DFT results

* Ag1 In3 P2 Se2 in P-4m2: r2SCAN 300 K energy gap at the r²SCAN+rVV10 level 0.41 eV
* Cd1 Mg1 Te4 Zn2 in I-42m: r2SCAN 300 K energy gap at the r²SCAN+rVV10 level 1.64 eV
* Cd1 Hg2 Mg1 S4 in I-42m: r2SCAN 300 K energy gap at the r²SCAN+rVV10 level 0.99 eV
* As2 Ba1 Si2 in P42mc: r2SCAN 300 K energy gap at the r²SCAN+rVV10 level 0.44 eV
* Ba3 P1 Sb1 in P21/c: r2SCAN 300 K energy gap at the r²SCAN+rVV10 level 0.71 eV